Calculated properties

crystal; space group; system; method; N(E) within ~0.4 eV of EF [states/eV per atom]; spin polarisation of the electronic states near the Fermi level [%]; cell spin magnetic moment [μB]; largest local magnetic moment (spin contribution) [μB]
MnFe2Pd2Ni7; P-4m2; Pt substituting for Pd, 1 in 8; DFT-PBEsol; 0.832; -35.03; 57.38; 3.464